Computed values

Q: What does PET-OMAD-S (machine-learned potential) give for the (11-20) surface of La3P2 (R-3m) (4.1 Å film)?
A: The specific surface energy is 0.79 J/m2.

Task: estimate the HSE06 hybrid DFT result for Au$_6$BaGe(10$\bar{1}$0) surface (R$\bar{3}$m) (film thickness 9.8 Å) (remark: doubtful: it includes the strain energy of another functional's geometry).
Answer: specific surface energy 0.51 J/m2

Q: What does r2SCAN meta-GGA give for ordered Hf$_{0.8}$Zr$_{0.2}$Co(110) surface (P4/mmm) (film thickness 8.8 Å) (remark: doubtful)?
A: The specific surface energy is 2.16 J/m2.

Q: What does MACE-MPA-0 (machine-learned potential) give for GaNi$_2$S$_3$(010) surface (Cc) (film thickness 16.2 Å)?
A: The specific surface energy is 0.48 J/m2.

Task: estimate the PET-OMat-S (machine-learned potential) result for BiSnIn$_2$Au$_2$(11$\bar{2}$0) surface (R3m) (film thickness 9.3 Å).
Answer: specific surface energy 0.43 J/m2

Q: What does MACE-MPA-0 (machine-learned potential) give for Pt$_2$Mg$_3$Ba$_2$(110) surface (C2/m) (film thickness 4.0 Å)?
A: The specific surface energy is 0.53 J/m2.

Q: What does DFT (PBEsol) give for hexagonal C40 titanium disilicide(0001) surface (film thickness 10.9 Å)?
A: The specific surface energy is 2.01 J/m2.

Task: estimate the PET-MAD-S 1.6 (machine-learned potential) result for SnLa$_3$Sb$_2$(010) surface (Immm) (film thickness 9.7 Å).
Answer: specific surface energy 0.54 J/m2

Q: What does MS0 give for MgCa$_2$S$_3$(10$\bar{1}$0) surface (P$\bar{3}$m1) (film thickness 10.1 Å) (remark: doubtful: it includes the strain energy of another functional's geometry)?
A: The specific surface energy is 1.13 J/m2.

Q: What does HSE06 hybrid DFT give for In$_5$Ag(110) surface (P4/mmm) (film thickness 6.9 Å) (remark: doubtful: it includes the strain energy of another functional's geometry)?
A: The specific surface energy is 0.39 J/m2.

Task: estimate the r2SCAN meta-GGA result for SnSc$_5$Te$_5$(100) surface (C2/m) (film thickness 12.2 Å).
Answer: specific surface energy 1.01 J/m2

Q: What does PET-OMat-S (machine-learned potential) give for In$_2$AgSc$_3$(10$\bar{1}$0) surface (P$\bar{3}$m1) (film thickness 8.5 Å)?
A: The specific surface energy is 1.05 J/m2.

Task: estimate the DFT (PBEsol) result for the (11-20) surface of LaYS2 (R-3m) (7.9 Å film).
Answer: specific surface energy 1.18 J/m2

Q: What does HISS give for AlTaB(100) surface (Cmcm) (film thickness 9.9 Å) (remark: doubtful: it includes the strain energy of another functional's geometry)?
A: The specific surface energy is 3.31 J/m2.

Task: estimate the r2SCAN meta-GGA result for the (010) surface of CaMg5Pt6 (Cmmm) (19.1 Å film).
Answer: specific surface energy 1.55 J/m2

Task: estimate the PET-OMAD-S (machine-learned potential) result for Na$_3$BrI$_2$(110) surface (I4/mmm) (film thickness 12.6 Å).
Answer: specific surface energy 0.10 J/m2

Task: estimate the r2SCAN meta-GGA result for the (311) surface of Au3Cu (Pm-3m) (7.2 Å film).
Answer: specific surface energy 1.15 J/m2

Task: estimate the DFT-LDA result for Ga$_2$In$_2$S$_5$Se(100) surface (C2) (film thickness 4.6 Å) (remark: doubtful: it includes the strain energy of another functional's geometry).
Answer: specific surface energy 0.45 J/m2

Task: estimate the r²SCAN+D3(BJ)-ATM+SOC result for PdSrSb(11$\bar{2}$0) surface (P$\bar{6}$m2) (film thickness 9.1 Å) (remark: doubtful: it includes the strain energy of another functional's geometry).
Answer: specific surface energy 1.06 J/m2

Q: What does r²SCAN+D3(BJ) give for PdTi$_2$N(11$\bar{2}$0) surface (R$\bar{3}$m) (film thickness 7.3 Å)?
A: The specific surface energy is 2.64 J/m2.

Task: estimate the HISS result for HgCsBrI$_2$(010) surface (P2$_1$/m) (film thickness 10.1 Å) (remark: doubtful: it includes the strain energy of another functional's geometry).
Answer: specific surface energy 0.06 J/m2

Task: estimate the r2SCAN meta-GGA result for Ru$_2$CaC$_2$(100) surface (I4/mmm) (film thickness 3.8 Å).
Answer: specific surface energy 1.44 J/m2

Q: What does PET-MAD-S 1.6 (machine-learned potential) give for Ga$_2$BaGe$_2$(100) surface (Cmcm) (film thickness 8.8 Å)?
A: The specific surface energy is 0.79 J/m2.

Q: What does r2SCAN meta-GGA give for a (010)-oriented surface of sodium ozonide (NaO$_3$) (Imm2) (film thickness 16.2 Å)?
A: The specific surface energy is 0.61 J/m2.

Q: What does r2SCAN meta-GGA give for AlMn$_2$Cr(110) surface (P4/mmm) (film thickness 4.0 Å) (remark: doubtful: it includes the strain energy of another functional's geometry)?
A: The specific surface energy is 1.43 J/m2.

Task: estimate the r2SCAN meta-GGA result for Mo$_8$W(100) surface (I4/mmm) (film thickness 9.4 Å).
Answer: specific surface energy 3.46 J/m2

Task: estimate the DFT (PBEsol) result for ordered SrSe$_{0.8}$Te$_{0.2}$(001) surface (I4/m) (film thickness 9.4 Å).
Answer: specific surface energy 0.37 J/m2

Task: estimate the DFT (PBEsol) result for Sn$_2$Au$_3$Sr(110) surface (C2/m) (film thickness 9.2 Å).
Answer: specific surface energy 0.72 J/m2

Q: What does DFT (PBEsol) give for the (001) surface of LaPdIn2 (Cmcm) (14.9 Å film)?
A: The specific surface energy is 1.15 J/m2.

Q: What does HSE06 hybrid DFT give for the (11-20) surface of TaCo2NiSi5 (P3m1) (3.8 Å film) (remark: doubtful: it includes the strain energy of another functional's geometry)?
A: The specific surface energy is 2.02 J/m2.

Task: estimate the r2SCAN meta-GGA result for the (100) surface of Ge2Si2C (Imm2) (7.1 Å film).
Answer: specific surface energy 1.29 J/m2

Q: What does SCAN give for HgNaCsTe$_2$(100) surface (I$\bar{4}$m2) (film thickness 11.9 Å) (remark: doubtful: it includes the strain energy of another functional's geometry)?
A: The specific surface energy is 0.26 J/m2.